Relaxed structures from a DFT study of an O vacancy near the interface of orthorhombic Hf0.5Zr0.5O2(100) on amorphous Al2O3

They can include metastable forms and reference structures, such as a clean host or a free molecule. Learned potentials proposed many of the starting structures, and made any amorphous part.

A periodic cell (Al54Hf25O180Zr25), relaxed in r2SCAN:
284
Lattice="11.3069 0 0 0.0483 11.343 0 0 0 24.4208" pbc="T T T"
O 7.11 3.954 0.026
O 6.196 1.588 0.078
O 8.618 6.117 0.149
O 3.618 8.179 0.11
O 7.512 8.697 0.111
O 4.481 10.775 0.085
O 1.381 3.402 0.15
O 4.692 4.479 0.218
O 10.079 10.074 0.375
O 8.988 2.172 0.491
O 11.127 6.443 0.505
O 1.808 10.978 0.519
Zr 6.425 11.088 0.927
Zr 4.141 6.383 1.048
Zr 1.915 1.643 1.124
Zr 8.866 4.248 1.136
Zr 11.105 8.313 1.222
Hf 1.076 5.063 1.406
Hf 9.878 0.613 1.536
Hf 5.542 3.035 1.451
Hf 7.548 7.214 1.497
Hf 3.254 9.732 1.456
O 3.789 1.82 1.791
O 8.17 10.947 1.956
O 10.654 4.035 2.059
O 1.553 8.594 2.059
O 5.926 6.178 2.231
O 9.443 7.92 2.407
O 0.417 1.135 2.483
O 7.313 3.408 2.547
O 2.797 5.635 2.518
O 5.095 10.206 2.459
O 6.068 1.214 2.696
O 3.867 7.997 2.74
O 1.637 3.393 2.775
O 8.372 5.669 2.787
O 10.582 10.269 2.853
O 0.376 6.41 3.086
O 7.1 8.539 3.104
O 2.651 10.942 3.113
O 9.399 1.759 3.207
O 4.881 3.939 3.208
Zr 4.358 0.637 3.72
Zr 8.808 9.66 3.703
Zr 11.152 2.889 3.772
Zr 2.117 7.427 3.787
Zr 6.596 5.13 3.86
Hf 7.565 1.842 4.065
Hf 3.078 4.083 4.105
Hf 9.884 6.377 4.064
Hf 5.335 8.653 4.088
Hf 0.811 10.898 4.088
O 3.187 2.023 4.622
O 10.01 4.345 4.648
O 0.961 8.865 4.645
O 7.721 11.119 4.617
O 5.464 6.617 4.719
O 0.162 1.277 5.12
O 2.424 5.822 5.121
O 9.225 8.1 5.081
O 4.697 10.389 5.116
O 6.948 3.53 5.178
O 5.81 1.307 5.375
O 1.318 3.551 5.403
O 8.089 5.84 5.381
O 3.568 8.123 5.402
O 10.377 10.372 5.428
O 8.86 2.024 5.816
O 4.367 4.296 5.836
O 11.142 6.569 5.798
O 6.639 8.859 5.801
O 2.109 11.082 5.83
Zr 1.958 1.792 6.408
Zr 8.77 4.087 6.399
Zr 4.232 6.362 6.419
Zr 11.02 8.633 6.401
Zr 6.524 10.905 6.393
Hf 9.993 0.616 6.72
Hf 5.507 2.878 6.742
Hf 0.973 5.148 6.72
Hf 7.771 7.432 6.717
Hf 3.26 9.702 6.745
O 3.795 1.74 7.306
O 10.601 3.979 7.296
O 6.074 6.298 7.329
O 1.558 8.582 7.298
O 8.332 10.837 7.302
O 0.468 1.106 7.729
O 2.737 5.653 7.703
O 9.527 7.952 7.742
O 7.276 3.411 7.755
O 5.053 10.202 7.799
O 6.152 1.159 8.04
O 8.484 5.664 7.966
O 10.671 10.196 8.031
O 1.632 3.387 8.059
O 3.929 7.919 8.058
O 0.394 6.298 8.441
O 9.416 1.769 8.479
O 4.917 4.037 8.498
O 7.168 8.541 8.458
O 2.693 10.817 8.5
Zr 6.691 5.138 9.001
Zr 2.115 7.387 9.035
Zr 4.393 0.597 9.055
Zr 11.133 2.856 9.053
Zr 8.873 9.707 9.093
Hf 0.834 10.802 9.318
Hf 7.626 1.832 9.416
Hf 3.114 4.015 9.369
Hf 9.906 6.407 9.365
Hf 5.384 8.637 9.405
O 0.955 8.816 9.946
O 3.222 1.988 9.958
O 10.148 4.359 10.029
O 7.709 11.168 9.973
O 2.505 5.74 10.234
O 5.726 6.64 10.156
O 0.211 1.188 10.306
O 7.031 3.564 10.341
O 9.301 8.11 10.369
O 8.147 5.804 10.481
O 4.721 10.354 10.506
O 10.303 10.438 10.64
O 5.743 1.358 10.726
O 1.34 3.487 10.739
O 3.575 8.041 10.686
O 6.73 8.959 11.021
O 8.908 2.007 11.161
O 11.155 6.613 11.162
O 2.125 10.926 11.193
O 4.402 4.272 11.254
Zr 1.881 1.56 11.547
Zr 8.645 4.129 11.651
Zr 4.098 6.293 11.727
Zr 10.978 8.724 11.684
Zr 6.513 10.904 11.72
Hf 7.337 7.212 11.773
Hf 0.77 5.039 11.898
Hf 3.363 9.545 12.113
Hf 10.013 0.6 12.199
Hf 5.325 2.741 12.23
O 10.428 4.156 12.718
O 2.31 5.929 12.743
O 8.432 10.69 12.705
O 3.421 1.973 12.781
O 1.494 8.54 12.795
O 0.389 1.661 12.941
O 7.105 3.335 12.957
O 8.136 5.701 13
O 11.123 10.387 13.118
O 6.075 0.915 13.238
O 9.756 8.103 13.236
O 5.167 9.805 13.203
O 3.794 7.675 13.456
O 7.333 8.18 13.664
O 9.429 1.967 13.92
O 1.36 3.868 13.933
Al 5.576 7.835 13.877
O 2.853 10.451 13.902
Al 10.962 2.978 13.975
Al 8.627 9.421 14.001
O 4.407 3.818 14.127
Al 2.058 7.159 14.066
Al 2.891 2.909 14.197
Al 1.185 9.926 14.198
Al 7.918 2.725 14.37
O 0.311 6.364 14.521
Al 7.661 5.781 14.697
O 5.89 6.103 14.72
Al 10.216 7.398 14.815
Al 6.402 0.311 14.851
Al 4.209 9.976 15.003
Al 4.459 5.187 15.196
O 7.742 10.47 15.226
O 1.55 8.438 15.303
O 8.076 4.171 15.381
Al 0.963 4.949 15.429
O 2.748 5.821 15.368
O 7.022 1.786 15.5
O 5.285 8.549 15.484
O 10.003 9.075 15.498
O 2.373 2.119 15.579
O 10.793 3.866 15.61
O 0.777 10.997 15.643
O 8.893 6.62 15.711
O 5.057 11.339 15.816
Al 1.669 0.912 16.513
O 3.235 9.935 16.518
Al 9.336 4.009 16.645
Al 11.03 9.991 16.614
O 4.446 4.889 16.944
Al 8.251 10.275 16.916
Al 6.111 8.156 16.999
Al 2.207 8.644 16.956
Al 7.319 1.963 17.199
O 1.17 5.21 17.241
O 9.063 2.345 17.263
O 7.846 8.626 17.349
O 6.632 6.458 17.395
Al 2.923 5.658 17.478
O 9.823 10.935 17.455
Al 4.338 10.997 17.494
O 7.316 0.261 17.736
O 0.483 1.418 17.746
Al 8.541 6.888 17.665
O 3.082 7.38 17.772
O 0.728 9.187 17.834
O 2.785 0.622 17.864
O 6.436 3.209 17.891
Al 5.943 4.854 17.893
O 5.322 9.413 17.925
O 8.948 5.085 17.983
Al 10.123 1.239 18.166
O 10.33 7.145 18.24
Al 0.21 5.845 18.599
O 5.065 0.297 18.992
Al 1.644 1.088 19.179
O 3.106 5.345 19.301
Al 0.04 8.333 19.305
Al 6.897 0.081 19.454
O 1.204 6.99 19.496
Al 4.982 9.214 19.61
O 1.656 2.843 19.749
O 5.858 4.944 19.657
O 7.966 6.815 19.71
O 10.165 2.086 19.758
O 10.825 4.719 19.762
Al 3.047 7.239 19.763
O 3.207 9.201 19.838
Al 9.018 5.132 19.949
O 4.976 7.475 19.864
O 0.525 11.196 19.984
O 8.724 0.142 20.079
O 9.824 8.901 20.128
Al 3.036 3.879 20.24
O 6.781 1.623 20.34
O 4.434 2.835 20.308
O 8.107 3.687 20.308
Al 6.295 6.462 20.336
O 6.4 9.999 20.348
Al 4.45 1.08 20.434
Al 0.052 3.183 20.399
Al 6.258 3.375 20.445
O 2.766 0.547 20.511
Al 8.57 1.951 20.634
Al 2.047 10.245 20.745
Al 10.235 10.596 20.657
O 0.819 8.939 20.969
Al 8.896 7.7 21.133
O 9.304 5.991 21.556
O 3.03 7.171 21.804
O 2.503 4.291 21.933
O 5.007 0.299 21.96
O 7.737 8.711 22.039
O 0.192 2.746 22.109
O 6.408 6.258 22.073
Al 6.325 10.293 22.096
O 6.201 3.521 22.263
O 8.714 2.058 22.402
O 0.458 6.345 22.432
Al 0.269 8.106 22.403
O 2.777 10.099 22.416
O 10.295 10.564 22.409
Al 2.119 5.897 22.639
O 5.29 8.895 22.555
Al 3.585 8.554 22.801
Al 1.772 2.971 22.901
O 9.863 7.984 22.894
Al 3.643 0.142 23.095
Al 6.583 7.781 23.111
Al 10.05 5.996 23.281
O 2.723 1.598 23.378
Al 7.255 2.492 23.363
Al 10.168 2.459 23.415
Al 6.042 4.979 23.394
Al 8.849 9.584 23.401
O 7.434 10.874 23.376
O 10.027 4.219 23.76
O 0.817 8.928 23.825
Al 0.251 10.672 23.813
O 11.145 1.091 24.221
O 5.92 6.68 24.331
O 2.415 5.835 24.368

A periodic cell (Al54Hf25O180Zr25, charge +1, net moment 1 μB), relaxed in r2SCAN:
284
Lattice="11.3069 0 0 0.0483 11.343 0 0 0 24.4208" pbc="T T T"
O 7.112 3.973 0.047
O 6.212 1.598 0.09
O 8.618 6.143 0.15
O 3.621 8.195 0.101
O 7.494 8.732 0.124
O 4.496 10.781 0.092
O 1.391 3.426 0.16
O 4.695 4.49 0.219
O 10.077 10.103 0.369
O 8.982 2.188 0.479
O 11.128 6.469 0.509
O 1.824 11.001 0.515
Zr 6.434 11.093 0.936
Zr 4.142 6.396 1.044
Zr 1.917 1.666 1.131
Zr 8.869 4.27 1.137
Zr 11.101 8.343 1.222
Hf 1.074 5.083 1.406
Hf 9.877 0.631 1.534
Hf 5.546 3.045 1.451
Hf 7.544 7.23 1.497
Hf 3.257 9.739 1.454
O 3.794 1.823 1.801
O 8.177 10.957 1.968
O 10.655 4.04 2.063
O 1.555 8.598 2.054
O 5.932 6.176 2.225
O 9.443 7.931 2.41
O 0.417 1.141 2.485
O 2.798 5.641 2.513
O 5.097 10.212 2.469
O 7.316 3.412 2.557
O 6.071 1.216 2.7
O 3.875 7.999 2.723
O 1.639 3.396 2.77
O 8.374 5.679 2.786
O 10.592 10.268 2.837
O 0.374 6.405 3.097
O 7.104 8.54 3.12
O 2.654 10.937 3.12
O 9.396 1.761 3.213
O 4.882 3.941 3.215
Zr 4.36 0.639 3.715
Zr 8.819 9.664 3.701
Zr 11.15 2.896 3.77
Zr 2.122 7.426 3.775
Zr 6.6 5.128 3.853
Hf 7.561 1.841 4.068
Hf 3.075 4.081 4.099
Hf 9.879 6.377 4.064
Hf 5.333 8.651 4.084
Hf 0.813 10.895 4.079
O 3.178 2.015 4.62
O 0.943 8.858 4.634
O 7.712 11.109 4.628
O 10.006 4.345 4.66
O 5.449 6.609 4.702
O 0.155 1.269 5.121
O 2.415 5.815 5.11
O 9.217 8.098 5.093
O 4.701 10.387 5.128
O 6.939 3.529 5.184
O 5.802 1.306 5.378
O 1.305 3.542 5.385
O 8.088 5.841 5.387
O 3.555 8.124 5.367
O 10.358 10.369 5.407
O 8.844 2.016 5.827
O 11.125 6.568 5.807
O 6.616 8.835 5.837
O 2.1 11.066 5.833
O 4.35 4.277 5.855
Zr 1.958 1.77 6.387
Zr 8.736 4.082 6.409
Zr 4.234 6.356 6.392
Zr 11.018 8.631 6.379
Zr 6.512 10.898 6.389
Hf 9.993 0.61 6.7
Hf 0.938 5.128 6.692
Hf 7.764 7.414 6.731
Hf 3.285 9.69 6.734
Hf 5.507 2.869 6.751
O 3.793 1.735 7.316
O 10.557 3.97 7.31
O 6.085 6.245 7.287
O 1.562 8.565 7.279
O 8.332 10.798 7.308
O 0.462 1.079 7.729
O 2.716 5.626 7.673
O 7.264 3.399 7.776
O 9.537 7.944 7.771
O 5.069 10.184 7.82
O 6.169 1.131 8.038
O 1.554 3.342 7.994
O 8.466 5.659 8
O 3.945 7.913 7.978
O 10.689 10.184 7.997
O 0.386 6.261 8.449
O 9.396 1.702 8.493
O 7.195 8.49 8.537
O 2.721 10.782 8.503
O 4.91 3.976 8.558
Zr 6.644 5.147 9.037
Zr 2.145 7.38 8.972
Zr 8.902 9.722 9.04
Zr 4.43 0.569 9.07
Zr 11.084 2.821 9.055
Hf 3.035 3.946 9.233
Hf 9.907 6.375 9.337
Hf 0.857 10.804 9.275
Hf 5.38 8.555 9.422
Hf 7.604 1.798 9.452
O 3.195 1.948 9.895
O 5.402 6.529 9.918
O 0.922 8.782 9.889
O 10.091 4.361 10.027
O 7.68 11.07 10.015
O 2.477 5.681 10.181
O 0.23 1.153 10.3
O 7.074 3.557 10.349
O 9.338 8.134 10.429
O 8.079 5.91 10.547
O 3.488 8.09 10.576
O 4.797 10.315 10.561
O 10.335 10.424 10.623
O 5.768 1.365 10.737
O 1.279 3.451 10.677
O 8.946 1.968 11.16
O 11.104 6.582 11.207
O 6.594 8.646 11.229
O 2.158 10.875 11.187
Zr 1.93 1.532 11.511
Zr 4.018 6.147 11.529
Zr 11.139 8.753 11.639
Zr 8.624 4.146 11.661
Zr 6.518 10.874 11.768
Hf 0.741 4.979 11.888
Hf 8.064 7.448 11.923
O 5.363 4.861 12.099
Hf 3.447 9.498 12.097
Hf 10.066 0.596 12.18
Hf 5.398 2.877 12.301
O 3.445 2.092 12.709
O 10.424 4.083 12.739
O 2.28 5.919 12.692
O 8.461 10.638 12.712
O 1.601 8.495 12.786
O 0.444 1.638 12.906
O 7.29 3.239 12.989
O 8.227 5.737 13.059
O 9.706 8.084 13.139
O 11.185 10.323 13.089
O 6.087 0.917 13.227
O 4.076 7.572 13.171
O 5.226 9.809 13.333
O 7.363 8.204 13.771
O 1.384 3.873 13.94
O 2.89 10.45 13.875
O 9.546 1.851 13.998
Al 11.036 2.921 14.008
Al 2.075 7.111 14.035
Al 5.627 7.952 14.016
Al 8.651 9.492 14.097
Al 2.904 2.863 14.22
Al 1.237 9.916 14.202
O 4.466 3.665 14.32
Al 8.062 2.67 14.418
O 0.309 6.382 14.504
Al 7.67 5.737 14.738
O 5.919 6.151 14.668
Al 10.181 7.36 14.769
Al 6.383 0.348 14.858
Al 4.183 10.053 15.06
Al 4.492 5.187 15.156
O 2.787 5.852 15.28
O 1.68 8.422 15.263
O 7.712 10.497 15.265
O 8.139 4.143 15.414
Al 0.973 4.96 15.418
O 10.02 9.054 15.394
O 7.064 1.79 15.505
O 2.239 1.997 15.485
O 10.83 3.855 15.637
O 5.16 8.548 15.581
O 0.752 10.945 15.629
O 8.888 6.628 15.716
O 5.002 0.056 15.852
Al 1.621 0.853 16.546
O 3.184 10.048 16.559
Al 10.975 9.977 16.592
Al 9.386 3.973 16.703
O 4.451 4.95 16.926
Al 2.222 8.681 16.95
Al 8.158 10.303 16.972
Al 6.056 8.158 17.078
Al 7.318 1.997 17.206
O 1.208 5.274 17.214
O 9.063 2.326 17.34
O 7.807 8.631 17.346
O 6.628 6.46 17.399
O 9.762 10.891 17.429
Al 2.952 5.713 17.493
Al 4.322 11.079 17.539
O 7.249 0.301 17.749
Al 8.537 6.899 17.67
O 0.417 1.331 17.776
O 3.127 7.436 17.763
O 0.711 9.192 17.794
O 2.789 0.734 17.891
O 6.411 3.227 17.892
Al 5.924 4.867 17.908
O 5.317 9.486 17.949
O 8.978 5.103 17.989
O 10.327 7.184 18.229
Al 10.056 1.156 18.301
Al 0.227 5.896 18.576
O 5.043 0.33 19.06
Al 1.613 1.139 19.193
O 3.128 5.396 19.303
Al 0.036 8.37 19.296
Al 6.882 0.152 19.469
O 1.226 7.046 19.462
Al 5.002 9.287 19.643
O 1.672 2.904 19.728
O 5.848 4.968 19.671
O 7.976 6.839 19.706
O 10.214 2.185 19.799
O 10.857 4.797 19.77
Al 3.065 7.293 19.77
O 5.009 7.534 19.849
O 8.834 0.243 19.914
O 3.22 9.25 19.857
Al 9.042 5.177 19.952
O 0.517 11.211 19.988
O 9.816 8.934 20.127
Al 3.059 3.924 20.238
O 4.448 2.867 20.334
O 8.111 3.749 20.311
Al 6.302 6.488 20.34
O 6.838 1.662 20.371
Al 0.094 3.272 20.424
O 6.454 10.055 20.364
O 2.723 0.598 20.543
Al 4.4 1.12 20.478
Al 6.271 3.406 20.474
Al 8.616 2.04 20.632
Al 10.246 10.617 20.659
Al 2.039 10.279 20.759
O 0.814 8.965 20.968
Al 8.9 7.728 21.141
O 9.311 6.024 21.564
O 3.036 7.204 21.791
O 2.524 4.328 21.931
O 4.992 0.324 21.973
O 7.739 8.725 22.05
O 0.229 2.801 22.125
O 6.403 6.278 22.075
Al 6.318 10.334 22.113
O 6.23 3.534 22.284
O 8.747 2.087 22.398
O 0.465 6.372 22.431
Al 0.271 8.13 22.406
O 2.771 10.127 22.425
O 10.275 10.599 22.406
O 5.288 8.923 22.537
Al 2.128 5.931 22.636
Al 3.585 8.583 22.798
Al 1.807 3.012 22.916
O 9.868 8.014 22.902
Al 3.636 0.161 23.125
Al 6.576 7.805 23.111
Al 10.055 6.025 23.289
O 2.745 1.633 23.398
Al 7.295 2.501 23.39
Al 10.196 2.491 23.413
Al 6.051 4.993 23.401
Al 8.845 9.608 23.404
O 7.443 10.905 23.374
O 10.034 4.247 23.769
O 0.817 8.959 23.824
Al 0.251 10.701 23.811
O 11.156 1.117 24.223
O 5.922 6.701 24.333
O 2.416 5.857 24.365

A periodic cell (Al54Hf25O180Zr25), relaxed in r2SCAN:
284
Lattice="11.3069 0 0 0.0483 11.343 0 0 0 24.4208" pbc="T T T"
O 6.21 1.595 0.091
O 7.114 3.971 0.054
O 3.626 8.19 0.108
O 7.5 8.72 0.117
O 4.496 10.775 0.092
O 1.391 3.423 0.157
O 4.698 4.488 0.233
O 8.621 6.138 0.15
O 10.082 10.093 0.367
O 8.973 2.181 0.468
O 11.132 6.463 0.506
O 1.826 10.997 0.514
Zr 6.435 11.097 0.95
Zr 1.921 1.665 1.136
Zr 8.875 4.269 1.142
Zr 4.148 6.397 1.059
Zr 11.11 8.335 1.226
Hf 1.082 5.08 1.416
Hf 9.882 0.627 1.542
Hf 5.553 3.04 1.464
Hf 7.553 7.233 1.507
Hf 3.265 9.739 1.468
O 3.8 1.823 1.797
O 8.184 10.955 1.959
O 10.661 4.033 2.059
O 1.567 8.589 2.052
O 5.933 6.198 2.251
O 9.451 7.932 2.405
O 0.427 1.144 2.489
O 2.807 5.643 2.523
O 5.107 10.212 2.473
O 7.326 3.413 2.568
O 6.081 1.217 2.697
O 3.884 7.999 2.739
O 1.647 3.404 2.774
O 8.383 5.679 2.782
O 10.598 10.273 2.84
O 0.381 6.402 3.093
O 7.114 8.541 3.125
O 2.661 10.936 3.122
O 9.407 1.761 3.212
O 4.894 3.942 3.223
Zr 4.375 0.637 3.728
Zr 8.837 9.653 3.72
Zr 11.158 2.903 3.785
Zr 2.128 7.428 3.793
Zr 6.618 5.125 3.865
Hf 7.579 1.841 4.088
Hf 3.089 4.083 4.118
Hf 9.891 6.37 4.081
Hf 5.351 8.641 4.112
Hf 0.82 10.9 4.095
O 3.191 2.019 4.611
O 0.949 8.859 4.63
O 7.726 11.101 4.62
O 10.006 4.346 4.666
O 5.477 6.602 4.76
O 0.161 1.28 5.132
O 2.436 5.82 5.133
O 9.232 8.091 5.094
O 4.712 10.383 5.139
O 6.959 3.531 5.206
O 5.824 1.293 5.354
O 1.327 3.545 5.385
O 8.064 5.843 5.378
O 3.563 8.124 5.375
O 10.376 10.371 5.418
O 8.838 2.001 5.841
O 11.146 6.567 5.797
O 2.098 11.065 5.83
O 4.367 4.282 5.872
O 6.625 8.824 5.852
Zr 1.974 1.782 6.405
Zr 4.242 6.362 6.426
Zr 11.028 8.63 6.397
Zr 6.536 10.892 6.393
Zr 8.737 4.109 6.463
Hf 10.008 0.62 6.724
Hf 5.543 2.854 6.748
Hf 0.955 5.122 6.714
Hf 3.293 9.7 6.744
Hf 7.776 7.378 6.783
O 3.822 1.62 7.245
O 10.612 3.93 7.292
O 1.579 8.571 7.28
O 8.35 10.791 7.296
O 6.046 6.262 7.464
O 0.495 1.087 7.743
O 2.728 5.634 7.714
O 7.275 3.428 7.83
O 9.527 7.991 7.76
O 8.559 5.68 7.907
O 5.099 10.182 7.857
O 6.2 1.129 8.007
O 1.652 3.372 8.026
O 3.973 7.956 7.968
O 10.695 10.198 8.016
O 0.39 6.288 8.405
O 9.427 1.737 8.493
O 4.892 3.755 8.522
O 7.174 8.476 8.547
O 2.723 10.77 8.508
Zr 4.407 0.614 9.026
Zr 2.18 7.352 8.966
Zr 11.172 2.821 9.052
Zr 8.891 9.732 9.058
Zr 6.293 5.164 9.243
Hf 9.905 6.351 9.302
Hf 0.866 10.776 9.307
Hf 7.614 1.888 9.396
Hf 3.105 4.068 9.373
Hf 5.375 8.648 9.441
O 3.184 1.943 9.914
O 0.929 8.762 9.904
O 10.188 4.332 10.017
O 7.726 11.184 9.951
O 0.199 1.136 10.331
O 2.202 5.719 10.316
O 6.951 3.558 10.448
O 9.28 8.096 10.389
O 8.208 5.784 10.463
O 3.527 8.087 10.547
O 4.752 10.348 10.555
O 10.303 10.395 10.621
O 5.745 1.349 10.685
O 1.333 3.422 10.738
O 5.942 6.669 10.817
O 6.744 8.974 11.101
O 8.898 2.008 11.16
O 4.33 4.191 11.237
O 11.061 6.601 11.228
O 2.126 10.861 11.191
Zr 1.925 1.523 11.528
Zr 3.957 6.199 11.455
Zr 8.66 4.138 11.635
Zr 11.079 8.715 11.635
Hf 7.85 7.375 11.728
Zr 6.577 10.932 11.685
Hf 0.77 5.033 11.866
Hf 3.447 9.525 12.111
Hf 10.058 0.61 12.153
Hf 5.385 2.734 12.203
O 10.425 4.127 12.719
O 8.458 10.712 12.706
O 3.452 1.96 12.764
O 2.295 5.944 12.752
O 1.568 8.507 12.793
O 0.416 1.64 12.933
O 7.125 3.387 12.992
O 8.171 5.742 12.988
O 4.08 7.653 13.115
O 9.64 8.087 13.111
O 11.149 10.335 13.077
O 6.105 0.958 13.197
O 5.22 9.877 13.359
O 7.299 8.201 13.632
O 9.458 1.937 13.919
O 2.865 10.456 13.875
Al 10.983 2.955 13.969
O 1.369 3.868 13.954
Al 5.6 7.994 13.983
Al 8.618 9.46 14
O 4.409 3.805 14.14
Al 2.005 7.136 14.053
Al 2.903 2.879 14.191
Al 1.205 9.93 14.176
Al 7.95 2.705 14.36
O 0.273 6.392 14.512
O 5.872 6.159 14.569
Al 7.632 5.746 14.665
Al 10.132 7.371 14.719
Al 6.368 0.304 14.807
Al 4.171 10.062 15.047
Al 4.446 5.232 15.122
O 7.688 10.446 15.221
O 2.752 5.898 15.318
O 1.636 8.448 15.27
O 8.078 4.157 15.386
Al 0.934 4.957 15.41
O 10.003 9.056 15.378
O 7.049 1.754 15.471
O 2.341 2.043 15.532
O 10.784 3.863 15.614
O 5.152 8.541 15.57
O 0.75 10.976 15.614
O 8.833 6.639 15.668
O 5.002 0.053 15.844
Al 1.631 0.886 16.526
O 3.185 10.039 16.551
Al 10.974 9.979 16.559
Al 9.332 3.972 16.664
O 4.439 4.947 16.886
Al 2.205 8.688 16.946
Al 8.165 10.288 16.923
Al 6.048 8.16 17.064
Al 7.296 1.969 17.171
O 1.181 5.254 17.207
O 9.039 2.324 17.314
O 7.799 8.625 17.336
O 6.605 6.457 17.372
O 9.761 10.9 17.398
Al 2.93 5.713 17.452
Al 4.319 11.074 17.528
Al 8.52 6.891 17.631
O 7.25 0.275 17.727
O 0.418 1.355 17.757
O 6.394 3.215 17.837
O 3.1 7.434 17.76
O 0.693 9.197 17.786
O 2.775 0.711 17.888
Al 5.911 4.855 17.878
O 5.304 9.475 17.948
O 8.949 5.1 17.962
O 10.308 7.173 18.212
Al 10.054 1.168 18.259
Al 0.206 5.885 18.563
O 5.042 0.338 19.041
Al 1.604 1.129 19.183
O 3.115 5.384 19.276
Al 11.326 8.364 19.28
Al 6.878 0.137 19.451
O 1.203 7.033 19.455
O 5.845 4.95 19.647
Al 4.99 9.266 19.64
O 1.66 2.895 19.725
O 7.958 6.826 19.702
O 10.198 2.169 19.779
O 10.833 4.782 19.752
Al 3.047 7.279 19.753
O 4.992 7.514 19.843
O 8.811 0.226 19.92
Al 9.022 5.173 19.938
O 3.209 9.237 19.85
O 0.508 11.207 19.977
O 9.805 8.926 20.117
Al 3.046 3.92 20.227
O 4.437 2.863 20.337
O 8.101 3.739 20.3
Al 6.287 6.469 20.333
O 6.824 1.655 20.353
Al 0.076 3.259 20.41
O 6.433 10.049 20.359
O 2.719 0.588 20.531
Al 4.398 1.111 20.469
Al 6.262 3.398 20.482
Al 8.602 2.024 20.62
Al 10.237 10.611 20.651
Al 2.032 10.271 20.752
O 0.804 8.96 20.957
Al 8.89 7.719 21.134
O 9.303 6.015 21.555
O 3.025 7.199 21.791
O 2.515 4.324 21.924
O 4.984 0.317 21.969
O 7.729 8.715 22.043
O 0.221 2.793 22.114
O 6.384 6.265 22.072
Al 6.311 10.326 22.111
O 6.234 3.525 22.291
O 8.745 2.08 22.387
O 0.46 6.365 22.428
Al 0.267 8.124 22.398
O 2.768 10.12 22.419
O 10.275 10.593 22.4
O 5.283 8.912 22.537
Al 2.124 5.925 22.642
Al 3.578 8.575 22.804
Al 1.798 3.005 22.91
O 9.863 8.008 22.889
Al 3.632 0.153 23.127
Al 6.573 7.794 23.111
Al 10.051 6.019 23.286
O 2.74 1.627 23.388
Al 7.308 2.495 23.405
Al 10.191 2.482 23.409
Al 6.048 4.985 23.411
Al 8.842 9.601 23.404
O 7.44 10.896 23.369
O 10.029 4.24 23.762
O 0.818 8.951 23.816
Al 0.252 10.694 23.811
O 11.153 1.112 24.221
O 5.929 6.689 24.34
O 2.421 5.854 24.369
